Computed values

DFT (PBE) predicts that Pt5CdAs (space group P4/mmm, no. 123) (remark: doubtful: the average over energy may be far from the value at the Fermi level itself, and can even change the other way) has a D(E) averaged from about 0.4 eV below to about 0.4 eV above E_F of 0.432 states/eV per atom.

DFT (PBE) gives a neutral vacancy on the C sublattice (site 1 of 4) in ZrTa2C3 (space group Pmmm, no. 47) (24-atom simulation cell) a D(E) averaged from about 0.4 eV below to about 0.4 eV above E_F of 0.279 states/eV per atom.

revPBE predicts that substitutional Sb on the Pd site in Li2CdPd (space group Fm-3m, no. 225) (1 out of 8) has a D(E) averaged from about 0.4 eV below to about 0.4 eV above E_F of 0.281 states/eV per atom.

GFN1-xTB (tight binding) predicts that Cl substituting for S (next to 2 Ta and 1 W) in TaW2MoS8 (space group Pmm2) (1 in 16) has a D(E) averaged from about 0.4 eV below to about 0.4 eV above E_F of 0.190 states/eV per atom.

optB88-vdW gives Hf3SSe4Te (space group P3m1, no. 156) a D(E) averaged from about 0.4 eV below to about 0.4 eV above E_F of 0.147 states/eV per atom.

DFT (PBEsol) predicts that Co substituting for Pd in PtPdSi (space group I-4m2) (1 in 8) has a D(E) averaged from about 0.4 eV below to about 0.4 eV above E_F of 0.373 states/eV per atom.

DFT (PBEsol) gives a neutral vacancy on the P sublattice in ZrCuSiP (space group P4/nmm, no. 129) (32-atom simulation cell) a D(E) averaged from about 0.4 eV below to about 0.4 eV above E_F of 0.217 states/eV per atom.

DFT (r2SCAN) gives Ag3In2 (space group R-3m) a D(E) averaged from about 0.4 eV below to about 0.4 eV above E_F of 0.263 states/eV per atom.